Simulation summary

hydroxylated monoclinic ZrO2(-111), with 4.5 bridging OH per nm², surface O atom (bonded to Zr, and to Ta of the adsorbate; accepting an H bond from O; 0.3 Å above the adsorbate-free surface's top heavy atom) beside the adsorbed product of the step O-H* + Ta(NtBu)(NEt2)3 → O-Ta(NtBu)(NEt2)2* + HNEt2, coverage 0.75 per nm² by r²SCAN+rVV10 (remark: the product may have lower forms) → internuclear distance of the oxygen-zirconium bond 2.05 angstrom, O(surface)-Ta(adsorbate) bond distance 1.88 angstrom, H-bond distance as acceptor, measured to the H on the donor O 2.11 angstrom
amorphous mixed oxide of indium, gallium and zinc in the atomic proportions 2:3:1, Zn atom (bonded to 6 O; to 5 O without the defect; 2.23 Å from the defect) at an O vacancy (charge +2; the missing O was bonded to 1 In, 2 Ga and 1 Zn; nearest metals In at 2.0 Å, Ga at 2.0 Å, Zn at 2.2 Å, Ga at 2.4 Å and Ga at 3.4 Å) by r²SCAN (remark: not checked against measurements; a learned potential made the glass; includes a lasting rearrangement of the glass; without the cell's charged background, about 0.2 eV higher per unit of positive charge; with the core hole its sign may differ) → Zn 1s BE shift (initial state only) vs. mean Zn BE of the defect-free film -0.22 eV, ΔEB(Zn 1s, initial state) with respect to the same site in the defect-free cell -0.38 eV
Al(CH3CH(CH2)CH3)3 adsorbed on Al-terminated RuAl(100) precovered with 3.7 Cl per nm², 1.61 nm² surface supercell by rev-vdW-DF2 → net QTAIM charge on the adsorbate -0.34 e, adsorbate-induced work function change -0.68 eV, highest adsorbate normal-mode frequency (harmonic approximation) 3042 cm⁻¹
silicon-I, (S_Si–B_Si) defect complex, most favourable atomic arrangement for each defect charge by r²SCAN → lowest principal elastic dipole moment at charge 0 (positive sign: defect expands the lattice) -11.9 eV, P2 (q = 0), elastic dipole tensor eigenvalue with P1 ≤ P2 ≤ P3 (positive for expansion) -11.9 eV, largest principal value of the elastic dipole tensor in charge state 0 (positive for lattice expansion) 1.0 eV
bare β-Si₃N₄ (0001) surface, Hf atom (bonded to 3 N and C, and to 3 N of the surface) of intact adsorbed HfCp(NMe2)3, areal coverage of 0.67 per square nanometer by r²SCAN on r²SCAN+rVV10 geometries (remark: the surface is metastable, as it has a lower form; partly dissociated, with a bond stretched by over 18%; at best metastable, as a reacted form is lower; less sure, as electrons probably drifted into a level that the hole pulls down) → final-state Bader charge of Hf, including the core-hole charge 2.34 e, screening electrons gained by the adsorbate with the core hole (Bader count, which overstates charge transfer) 0.50
reaction Hf(NH2)Cp2Cl* → HfCp2(NH)Cl* + H* on Hf/N-terminated HfN(100) by rev-vdW-DF2 (remark: this method missed its lab check) → activation barrier relative to the adsorbed reactant 1.47 eV
monoclinic hafnia, (V_O–Ca_Hf) defect complex, charge -1, spin 1/2, on the O site with 3 Hf at a mean 2.08 Å, about C1 symmetry, nucleus: Hf with 7 O at 2.04 to 2.25 Å, 3.38 Å from the atom with the most spin by PBEsol on HSE06 geometries (remark: hardly checked against measurements for such a metal; the orbital term is left out, and may be large; the isotropic part lacks core polarization) → Hf-177 isotropic HFCC 19.1 MHz, ¹⁷⁷Hf anisotropic hyperfine parameter b (A∥ = a + 2b) 0.46 MHz
Os in P63/mmc, Pd migration by the vacancy mechanism, on Os's site, paired with a vacancy of Os by optB86b-vdW on r²SCAN geometries (remark: not checked against measurements) → migration energy in the (001) plane 3.06 eV, upper-bound activation energy for migration in three dimensions 3.22 eV, energy of the highest solute–vacancy exchange transition state above the lowest-energy solute–vacancy pair 2.09 eV, solute–vacancy binding enthalpy at 0 K (positive when the pair is bound) 0.35 eV